First-principles data

Calculations on an O atom (bonded to 1 In, 1 Ga and 1 Zn; to 1 In, 1 Ga and 2 Zn without the defect; 3.19 Å from the defect) at an O vacancy holding one H (charge +1; as H on metal; the missing O was bonded to 2 In and 2 Zn; nearest metals Zn at 1.7 Å, In at 2.5 Å, In at 2.7 Å, Zn at 2.8 Å and Ga at 3.1 Å) in amorphous In-Ga-Zn oxide (In:Ga:Zn = 5:1:3) with LAK on r2SCAN geometries (remark: such values missed their lab check; a learned potential made the glass; includes a lasting rearrangement of the glass) yield a ¹⁷O C_Q of 5.78 MHz.
With HSE06, we obtain for Si_C–v_C in 4H-silicon carbide (P63mc) (4H polytype, charge +1, spin 1/2, on the quasi-cubic site of C and the quasi-cubic site of C, about C1 symmetry, nucleus: Si with 3 C at 1.85 to 1.89 Å, 3.2 Å from the atom with the most spin) (remark: the isotropic part lacks core polarization) an isotropic hyperfine constant a(²⁹Si) of -86.0 MHz and an axial component b of the ²⁹Si hyperfine tensor (A∥ = a + 2b) of -18.5 MHz.
Calculations on a Ga atom (bonded to 5 O; 3.98 Å from the defect) at interstitial H (charge +1; as a hydroxyl; nearest metals Ga at 2.4 Å, In at 2.7 Å, Ga at 3.0 Å, Ga at 3.0 Å and In at 3.1 Å) in indium gallium oxide (amorphous, 1 In per 1 Ga) with r2SCAN (remark: such values missed their lab check; a learned potential made the glass) yield a NQCC C_Q for Ga-71 of 15.7 MHz and a quadrupolar asymmetry of 0.38.
Calculations on Pt_Ga in beta-gallia (C2/m) (q = +1 defects on Ga(oct) sites at 1E20/cm³, excl. free-carrier scattering) with r2SCAN + T-matrix and Boltzmann transport (remark: this method missed its lab check on dopants that give free carriers; the defect's scattering is probably a little low; the longest shear waves are probably too slow) yield an average phonon-defect scattering rate at 1 THz due to force-constant changes only of 0.11 ns⁻¹.
With r2SCAN-D4//ωB97X-D3(BJ), we obtain for the gas-phase dissociative electron attachment e⁻ + InH(NEt2) → In(NEt2)⁻ + H (remark: not checked against measurements) a thermochemical reaction threshold ΔE(0 K) of 0.91 eV.
With ωB97M-V//PBE0-D3(BJ), we obtain for the gas-phase reaction NiCp(NO) → NiCp + NO (remark: not checked against measurements; spin-contaminated) an enthalpy of reaction at 298 K of 228.9 kJ mol⁻¹.
With harmonic transition-state theory on rev-vdW-DF2, we obtain for the reaction Ir(acac)3* → Ir(acac)2* + acac* on Al/Ir-terminated IrAl(110) (acac: acetylacetonate) (remark: this method missed its lab check on barriers; DFT didn't follow the whole path) a log10 of the forward rate constant in s⁻¹ at 200 °C of 4.6, a log10 of the forward rate constant in s⁻¹ at 300 °C of 6.2, a log10 of the forward rate constant in s⁻¹ at 400 °C of 7.3, a log10 of the reverse rate constant in s⁻¹ at 300 °C, per site at unit coverages of -13.6 and a log10 of the reactive sticking coefficient at 300 °C of -4.5.
With r2SCAN+rVV10, we obtain for a top Zr atom (originally bonded to 6 O) carrying 2 tfac (the surface has 2 H on its O atoms; tfac = trifluoroacetylacetonate) on ZrO2(-111) (monoclinic phase, bare surface) (1.33 nm² supercell) (remark: a state may be metastable; crowded by its periodic images) a Zr Bader charge of 2.71 e, a Σq_Bader over the ligands of -1.58 e, an outward atomic displacement of Zr of 0.06 Å, a shortest Zr–surface bond length of 2.04 Å and a residual coordination number of the Zr atom to the surface of 5.